Calculated properties

- Ba2In2O5 (I-42m): r²SCAN rate of change of the band gap with pressure 29.5 meV/GPa, calculated derivative of the band gap with respect to ln V -2.87 eV, calculated slope of the minimum direct gap vs. ln(V/V0) -1.79 eV, K 97.3 GPa
- NaTl4Br5 (Immm): r2SCAN+rVV10 shifted to the HSE06 gap static index of refraction (electronic only) 2.13, clamped-ion dielectric permittivity ε(∞) 4.56, 589 nm refractive index 2.25, long-wavelength birefringence 0.058, birefringence Δn at 589 nm 0.067, constringence 13
- RhPdBi2 (P-3m1): r²SCAN Vzz at the Rh nucleus -2.04 ×10²¹ V/m², (Vxx − Vyy)/Vzz at the Rh site 0.00, Vzz at the Pd nucleus -5.80 ×10²¹ V/m², (Vxx − Vyy)/Vzz at the Pd site 0.00, modulus of the palladium nuclear quadrupole coupling e²Qq/h 92.5 MHz, highest-frequency Pd NQR line 27.8 MHz
- NiTeO4 (P2/m): HSE06 size of the largest magnetic moment inside any nickel atomic sphere 1.71 Bohr magnetons
- Ti2PdN (R3m): r²SCAN Ti-3d N(EF) per eV per Ti atom 1.04, Pd-4d N(EF) per eV per Pd atom 0.28, N-2p N(EF) per eV per N atom 0.083
- Ag2NbF8 (C2/m): r2SCAN+rVV10 closest Nb–F contact distance 1.90 Å, closest Ag–F contact distance 2.22 Å
- LaTa2Al4 (I4/mmm): r²SCAN interband ε2 averaged over 800–2500 nm 32
- Na2Pd3O7 (P-1): r²SCAN mean Bader atomic volume of sodium 8.9 Å3, mean Bader atomic volume of palladium 11.3 Å3, mean Bader atomic volume of oxygen 14.4 Å3
- BaYAgTe3 (C2/m): r2SCAN+rVV10 E_hull 62 meV/atom, cohesive energy 4.31 eV/atom, crystal density 6.00 g cm⁻³, formation energy with SOC -1.423 eV/atom
- Ti2MoSi2 (P4/mbm): r²SCAN compression modulus 182 GPa
- Cs2WF6 (P-3m1): r2SCAN+U mean W spin magnetic moment including the spin polarization it induces 2 Bohr magnetons
- LaMg8Ir4 (I4/mmm): r²SCAN (remark: metallic, and in good metals electrons carry most of the heat) B/G ratio 2.68, longitudinal wave velocity 4.35 km/s, shear sound velocity 2.17 km/s, mean sound speed 2.44 km/s, Debye temp. 274 K, minimum lattice thermal conductivity 0.69 W/m-K
- Ni12SnB5 (Immm): r²SCAN intraband plasma frequency 2.79 eV, rms electron group velocity at EF 2.34 ×10⁵ m/s, ρ0λ product 15.9 ×10⁻¹⁶ Ω m², lowest plasma frequency ωp 2.53 eV, ħω_p (max) 3.14 eV, resistivity–mean free path product along the best axis 13.0 ×10⁻¹⁶ Ω m²
- CaRu2Al2B (P4/mmm): r²SCAN ε1 at 633 nm 2.3, imaginary permittivity ε″ at 633 nm 10
- Cs2BeTe2 (Ibam): r2SCAN+rVV10 calculated energy band gap 2.78 eV
- CuNiZrTe3 (C2/m): r²SCAN electronic density of states N(EF) with SO coupling 0.39 per eV per atom